DFT results

formula  theory  remark  insulator density [g/cm³]  insulator's optical permittivity
amorphous Al0.8P0.2O1.7 on GaN  r2SCAN  a learned potential made the glass  2.44  2.30
amorphous BScO3 on 4H-SiC  r2SCAN  a learned potential made the glass  2.60  2.93
a-Si₀.₆Al₀.₄O₁.₈/4H-SiC gate stack  r2SCAN  a learned potential made the glass  2.33  2.23
a-Sc₀.₆Si₀.₄O₁.₄₆N₀.₁₆/GaN gate stack  r2SCAN  a learned potential made the glass  2.98  3.27
a-Si₀.₈Sc₀.₂O₁.₉/GaN gate stack  r2SCAN  a learned potential made the glass  2.40  2.38
a-Hf₀.₉Mg₀.₁O₁.₉/4H-SiC gate stack  r2SCAN  a learned potential made the glass  8.67  4.08
a-Al₀.₈Ca₀.₂O₁.₄/GaN gate stack  r2SCAN  a learned potential made the glass  2.73  2.60
a-Al₀.₇Dy₀.₃O₁.₅/GaN gate stack  r2SCAN  a learned potential made the glass  4.76  3.00